First-principles data

## orthorhombic Sc-Ir-Co compound Sc₆IrCo₅ (space group Cmmm, no. 65)
SevenNet-0 (machine-learned potential) results
formation energy: -0.52 eV/atom